First-principles data

According to HSE06 hybrid DFT, HfWO4 (No. 141) (temperature: 300) (remark: without scattering by spins) has a lattice thermal conductivity in its best direction at 300 K by the Boltzmann equation in HSE06 of 16.40 W/(m K), a mean lattice thermal conductivity with one isotope of each element at 300 K by the Boltzmann equation in HSE06 of 16.28 W/(m K), a lattice thermal conductivity along a at 300 K by the Boltzmann equation in HSE06 of 16.40 W/(m K), a lattice thermal conductivity along b at 300 K by the Boltzmann equation in HSE06 of 16.40 W/(m K) and a lattice thermal conductivity along c at 300 K by the Boltzmann equation in HSE06 of 15.86 W/(m K). At the HSE06 hybrid DFT level, ScAlN2 (Pmc21) (temperature: 300, grain: 1) shows a lattice thermal conductivity in its best direction at 300 K by the Boltzmann equation in HSE06 of 61.42 W/(m K), a mean lattice thermal conductivity with one isotope of each element at 300 K by the Boltzmann equation in HSE06 of 53.40 W/(m K), a share of the heat-carrying phonons' scattering that is by four-phonon collisions at 300 K by the Boltzmann equation in HSE06 of 3.3 %, a free path beyond which half of the heat is carried at 300 K by the Boltzmann equation in HSE06 of 79.3 nm, a lattice thermal conductivity along a at 300 K by the Boltzmann equation in HSE06 of 61.42 W/(m K) and a lattice thermal conductivity along b at 300 K by the Boltzmann equation in HSE06 of 40.27 W/(m K).